Within HSE06, tetragonal AgCuCdGeSe4 in I-4 is found to have an average electron effective mass of 0.09 m_0.

monoclinic NiWO4 (nickel tungsten oxide) in P2/c (biaxially strained by +1.5% in the (010) plane, cell otherwise fixed) was studied in r2SCAN (remark: not the ground state), where its frequency of the lowest Γ-point optical mode (negative values denote imaginary frequencies) equals 89.06 1/cm.

monoclinic Ba4CuAuO4Cl2 in C2/m was studied in SevenNet-0 (machine-learned potential), where its incompressibility equals 47 GPa.

Within PBEsol, tetragonal Sr5Se4Te in I4/m is found to have a θD from elastic constants of 252.7 K.

VH4O2Cl2 in C2/m was studied in r2SCAN (remark: not the ground state), where its heat of formation equals -1.29 eV per atom.

Within M06, rhombohedral Ca2CuO2I in R-3m is found to have a calculated min. direct gap of 4.409 eV.

In5As4Sb in R3m (at 1 GPa) was studied in r2SCAN+D4+SOC, where its average volume per atom equals 29.0 Å3/atom.

Nb2NiAl8 in P4/mmm was studied in optPBE-vdW, where its DOS within ~0.4 eV of EF equals 0.548 states/eV per atom.

Within PBEsol, rhombohedral SnGe3Si6 in R3m ((0001) biaxial strain, ε = +2.4%) (remark: without LO-TO splitting) is found to have a highest-frequency Γ mode without LO–TO splitting of 461 1/cm.

Within PBEsol, tetragonal KGaGeS4 in I-4 is found to have an average volume per atom of 25.5 Å3/atom.

MgAuIn in F-43m was studied in LDA, where its incompressibility equals 80 GPa.

trigonal BaSrGa4O8 in P-31m was studied in RS-DDH, where its calculated min. direct gap equals 5.810 eV.